Calculated properties

Q: What does PBEsol+D3(BJ) give for AsFCl2 (No. 8) (at 2 GPa)?
A: The mean electron mass is 0.75 m_e.

Task: estimate the LDA result for alpha-B2O3 (+3% uniaxial strain along [0001], other dimensions held).
Answer: mean electron mass 1.60 m_e

Q: What does r2SCAN+rVV10+SOC give for OsO2F4 (No. 169) (+0.5% biaxial strain in the (0001) plane) (remark: doubtful)?
A: The mean electron mass is 6.30 m_e.

Q: What does PBEsol give for NaGaCr2O8 (No. 12) (+1.2% biaxial strain in the (100) plane)?
A: The mean electron mass is 2.31 m_e.

Task: estimate the PBEsol result for CsKPdSi2 (No. 156) (on the lattice of CsRbPdSi2).
Answer: mean electron mass 0.33 m_e

Q: What does mBJ give for BAl4AsSb4 (No. 44)?
A: The mean electron mass is 0.18 m_e.

Task: estimate the MS-PBEl result for HfO2 (No. 60) (+1.5% uniaxial strain along [001], other dimensions held).
Answer: mean electron mass 0.99 m_e

Q: What does HISS give for Zn2SnSiO6 (No. 146)?
A: The mean electron mass is 0.32 m_e.

Q: What does r2SCAN give for InGaN2 (Pmc21)?
A: The mean electron mass is 0.10 m_e.

Q: What does LDA give for Rb2LiNF6 (No. 225)?
A: The mean electron mass is 1.78 m_e.

Q: What does PBEsol give for BiAs3Se6 (No. 11) (-0.75% biaxial strain in the (001) plane)?
A: The mean electron mass is 0.14 m_e.

Task: estimate the r2SCAN+rVV10 result for Sr2ScIn3O8 (No. 166) (on the lattice of Sr2In3GaO8).
Answer: mean electron mass 0.34 m_e

Task: estimate the vdW-DF2 result for CoTeBr (No. 156).
Answer: mean electron mass 1.64 m_e

Task: estimate the LAK result for Si2H2Cl4 (No. 14) (remark: doubtful).
Answer: mean electron mass 1.85 m_e

Task: estimate the r2SCAN result for In3Ga2P2Sb3 (C2).
Answer: mean electron mass 0.04 m_e

Q: What does r2SCAN give for CdHgZn2Te4 (No. 6) (+2.4% biaxial strain in the (001) plane)?
A: The mean electron mass is 0.07 m_e.